First-principles data

Formula  Symmetry  Case  Functional  Result  observed
HoS2  No. 14  -  GGA-PBE  density 6.37 g/cm³; energy above competing phases 28 meV/atom  -
Tb3Mg11Ru2  No. 123  -  r2SCAN meta-GGA  density 4.52 g/cm³; energy above competing phases 116 meV/atom; states at Fermi level 0.55 per eV per atom  -
Tl2Hg6Te7  No. 113  -  r2SCAN meta-GGA  density 7.59 g/cm³; energy above competing phases 35 meV/atom; cohesive energy 1.72 eV/atom  -
FeI2  P-3m1  -  r2SCAN+rVV10  density 5.44 g/cm³; energy above competing phases 40 meV/atom; cohesive energy 2.92 eV/atom  density = 5.31 g/cm³ (hexagonal), cohesive energy = 2.47 eV per atom (heats of formation)
VFeCoBe  No. 131  -  r2SCAN meta-GGA  density 7.20 g/cm³; cohesive energy 4.64 eV/atom; states at Fermi level 0.205 per eV per atom  -
KBOS  No. 9  -  r2SCAN+rVV10  density 2.00 g/cm³; cohesive energy 5.07 eV/atom  -
CaNiSi5  P4mm  -  r2SCAN meta-GGA  density 3.49 g/cm³; cohesive energy 4.49 eV/atom; states at Fermi level 0.19 per eV per atom  -
3R-Nb2CS2  -  -  r2SCAN+rVV10  density 5.47 g/cm³; cohesive energy 6.50 eV/atom; states at Fermi level 0.157 per eV per atom  -
hafnium silicate  No. 181  -  GGA-PBE  density 5.70 g/cm³; energy above competing phases 227 meV/atom; cohesive energy 6.82 eV/atom  HfSiO4 (hafnon, I41/amd): density = 6.97 g/cm³ (calculated from X-ray cell, synthetic)
BaPtGe  No. 198  -  GGA-PBE  density 8.41 g/cm³; energy above competing phases -180 meV/atom; cohesive energy 4.63 eV/atom; states at Fermi level 0.22 per eV per atom  -
silver hexaselenohypodiphosphate  No. 148  -  optB86b-vdW  density 6.02 g/cm³  -
CsCl5  I4/mmm  -  r2SCAN+rVV10  density 2.66 g/cm³; energy above competing phases 11 meV/atom; cohesive energy 2.17 eV/atom  -
TiP2O6  No. 148  -  r2SCAN meta-GGA  density 2.88 g/cm³; energy above competing phases 33 meV/atom; cohesive energy 5.75 eV/atom  -
Cs2KLuCl6  No. 225  -  r2SCAN+rVV10  density 3.49 g/cm³; cohesive energy 4.02 eV/atom  -
(PH4)(HF2)  No. 113  -  r2SCAN meta-GGA  density 1.65 g/cm³; energy above competing phases 35 meV/atom; cohesive energy 2.95 eV/atom  -
Mg6FeO8  Fm-3m  -  r2SCAN+U  density 3.76 g/cm³; energy above competing phases 18 meV/atom  -
LiNiCr(BO3)2  No. 146  -  r2SCAN+U  density 4.12 g/cm³  -
Ca2GdO2(BO3)  No. 12  -  r2SCAN meta-GGA  density 4.55 g/cm³; energy above competing phases 50 meV/atom; cohesive energy 6.44 eV/atom  -
V(P2)(PO4)  No. 85  -  r2SCAN+U  density 2.43 g/cm³; energy above competing phases 349 meV/atom  -
Ni6Ge2P  No. 189  -  r2SCAN meta-GGA  density 8.50 g/cm³; energy above competing phases -18 meV/atom; cohesive energy 4.72 eV/atom; states at Fermi level 0.21 per eV per atom  -
Cs2AcCl5  No. 63  without spin polarization  GGA-PBE  density 3.52 g/cm³; cohesive energy 3.84 eV/atom  -
Sr3BrCl2F3  No. 59  -  GGA-PBE  density 4.10 g/cm³; cohesive energy 4.59 eV/atom  -
H3B7O6S3  No. 146  -  GGA-PBE  density 0.75 g/cm³; energy above competing phases 55 meV/atom; cohesive energy 5.44 eV/atom  -
Rb2PdI5Br  No. 42  -  r2SCAN+rVV10  density 4.92 g/cm³; energy above competing phases 21 meV/atom; cohesive energy 2.56 eV/atom  -
MnCrO3(OH)  No. 4  -  r2SCAN+U  density 4.86 g/cm³  -
(NS2F2)(BF4)  No. 44  -  r2SCAN+D4  density 2.22 g/cm³; energy above competing phases 110 meV/atom  -
NaNiCoF6  No. 8  -  r2SCAN+U  density 3.82 g/cm³; energy above competing phases 40 meV/atom  -
CuFeCr4Se8  No. 216  -  r2SCAN meta-GGA  density 5.58 g/cm³; energy above competing phases -18 meV/atom; cohesive energy 3.78 eV/atom  -
δ-tantalum oxynitride  -  -  r2SCAN+rVV10  density 8.99 g/cm³; energy above competing phases 106 meV/atom; cohesive energy 7.47 eV/atom  -
Mn2FeSbO6  No. 146  -  r2SCAN+U  density 5.61 g/cm³  Mn2FeSbO6 (ilmenite type, R-3): density = 5.63 g/cm³
ThCo2B2  No. 139  -  GGA-PBE  density 9.73 g/cm³; energy above competing phases -47 meV/atom; cohesive energy 6.31 eV/atom; states at Fermi level 0.36 per eV per atom  -
Sc5CAs3  P63/mcm  -  r2SCAN meta-GGA  density 4.81 g/cm³; energy above competing phases 52 meV/atom; cohesive energy 5.26 eV/atom; states at Fermi level 0.54 per eV per atom  -